According to DD-PBE0 on HSE06 geometries, Cl on O's site next to Hf on Al's site in α-Al2O3 (space group R-3c) (charge +1, spin 1/2, about C1 symmetry, nucleus: Cl with 3 Al at 2.13 to 2.27 Å and 1 Hf at 2.37 Å, part of the defect, 2.37 Å from the atom with the most spin) has a ³⁵Cl quadrupole coupling constant of 14.4 MHz and a net spin within the atom's Voronoi cell of 0.059 electrons. According to PBEsol on HSE06 geometries, Cl on C's site next to Ga on Si's site in 4H-SiC (space group P63mc) (4H polytype, charge +1, spin 1/2, on the hexagonal site of C and the hexagonal site of Si, about Cs symmetry, nucleus: Cl with 3 Si at 2.22 to 2.47 Å and 1 Ga at 2.36 Å, part of the defect, 2.47 Å from the atom with the most spin) (remark: the sign means little, as η is near 1) has a ³⁵Cl quadrupole coupling constant of 12.1 MHz. At the DD-PBE0 on HSE06 geometries level, Ca on Ga's site next to Cl on O's site in beta-Ga2O3 (space group C2/m) (charge +1, spin 1/2, on the O site with 3 Ga at a mean 1.91 Å and the Ga site with 6 O at a mean 2.00 Å, about C1 symmetry, nucleus: Cl with 2 Ga at 2.24 to 2.41 Å and 1 Ca at 2.55 Å, part of the defect, 3.39 Å from the atom with the most spin) shows a ³⁵Cl quadrupole coupling constant of -20.3 MHz and a net spin within the atom's Voronoi cell of 0.000 electrons. According to r2SCAN on HSE06 geometries, a substitutional Cl impurity in c-elemental silicon (charge 0, spin 1/2, about C1 symmetry, nucleus: Cl with 1 Si at 2.15 Å, part of the defect, 3.02 Å from the atom with the most spin) (remark: may be spin-contaminated) has a ³⁵Cl quadrupole coupling constant of -29.7 MHz and a net spin within the atom's Voronoi cell of 0.058 electrons.